FeCo2Al8 (space group Immm), (001) surface, 5.3 Å film
functional: DFT (PBEsol)
remark: not the ground state
work function φ: 4.54 eV